Calculated properties

| Compound | System | Functional | Remark | Result |
|---|---|---|---|---|
| thermal atomic layer deposition of Co on Co(0001) using bis(ethylcyclopentadienyl)cobalt, then O$_{2}$, then NH$_{3}$ | doses: 10 Pa for 2 s then 100 Pa for 10 s then 100 Pa for 10 s, with 5 s purges | a mean-field microkinetic model on r2SCAN+rVV10//rev-vdW-DF2 (worse than guessing on published processes) | this model missed its lab check; the model has no sink for the precursor's carbon, so any that stays limits growth; saturation is unsure, as dense layers rebuild the surface; self-limited growth | net Co growth per cycle (400 °C) 1.3 atoms/nm² |
| thermal atomic layer deposition of CoSi$_{2}$ on the Co/Si-terminated (110) surface of CoSi$_{2}$ by sequential exposure to Co(acac)2 and SiH$_{2}$I$_{2}$ | doses: 10 Pa for 2 s then 100 Pa for 10 s, with 5 s purges, acac: acetylacetonate | a mean-field microkinetic model on RPBE//rev-vdW-DF2 (worse than guessing on published processes) | this model missed its lab check; the model has no sink for the precursor's carbon, so any that stays limits growth; no growth of CoSi2; that may be false, as this functional puts deposition too far uphill; not yet steady | net Co growth per cycle (400 °C) 0.0062 atoms/nm²; net Si growth per cycle (400 °C) 0.012 atoms/nm² |